DFT results

* Hf₂ZrSnSe₈ (C2/m): rev-vdW-DF2 volume 26.0 Å³/atom